crystal; case; theory; remark; result
AlSb (110) surface, otherwise clean; "reaction AsH3(g) + Cl* → AsH2* + HCl(g) (exchange with a surface group; the molecule's H atom bonds to the surface group's Cl atom, and the rest of the molecule stays on the surface) at a surface Al atom, a neighbouring Sb bears H, 1.61 nm² cell"; r²SCAN+rVV10; "not checked against measurements; a lower path may exist; no saddle was found; the barrier may be largely the molecule's release from another site"; energy barrier measured from the adsorbed state 2.20 eV
Si(111):H; "reaction SnH4(g) + H* → SnH3* + H2(g) (exchange with a surface group; the molecule's Sn atom gives one of its own H atoms to the leaving group, and takes the surface's) at a surface Si atom, 1.15 nm² cell"; RPBE//r²SCAN+rVV10; not checked against measurements; "reaction barrier with respect to the adsorbed initial state 1.91 eV; barrier height measured from the separated reactants 2.00 eV; back-reaction barrier from the surface-bound products 2.19 eV; overall barrier Eb (biggest climb from any state to a downstream state, up to and including desorption) 2.00 eV"
α-quartz SiO2(10-10) with 7.6 vicinal silanols per nm²; "etch step (*O)SiF3 + HF(g) → *OH + SiF4(g) (HF breaking the last Si-O back bond, with a neighbouring group of the surface as the proton's relay; once the site has reacted with 2 HF), 1.31 nm² cell"; RPBE//r²SCAN+rVV10; "r2SCAN+rVV10 missed its lab check on barriers; a higher saddle may lie on the way; other bonds change too; the saddle covers only a later part of the step"; "activation energy Ea with respect to the adsorbed reactant state 1.02 eV; energy of the transition state with respect to the infinitely separated reactants 0.86 eV"
hydroxylated α-Al₂O₃(0001) (15.3 bridging OH nm⁻²); "reaction O-H* + O-Al(OiPr)2* → (O)2Al(OiPr)* + iPrOH (later ligand exchange; following O-H* + Al(OiPr)3 → O-Al(OiPr)2* + iPrOH; the grafted Al is bonded to one O and two OH of the surface), 1.37 nm² cell"; rev-vdW-DF2//r²SCAN+rVV10; r2SCAN+rVV10 missed its lab check on barriers; "reaction barrier 0.36 eV; back-reaction barrier from the surface-bound products 0.52 eV; overall barrier Eb (biggest climb from any state to a downstream state, up to and including desorption) 0.84 eV"